formula & symmetry & system & method & remark & on-site force constant of C along the softest direction [eV/Å²] & intermediate principal value of the onsite force-constant tensor Φ_ii of the carbon atom [eV/Å²] & largest eigenvalue of the on-site force-constant matrix of C [eV/Å²] \\
\hline
alpha-Al2O3 & R-3c & C on O's site, neutral, 2 unpaired electrons & DFT-r2SCAN & - & 7.0 & 16.6 & 30.6 \\
indium(III) phosphide & - & interstitial C, net charge +2 e & DFT-HSE06 & from a small supercell, whose images affect the defect strongly & 1.9 & 1.9 & 56.7 \\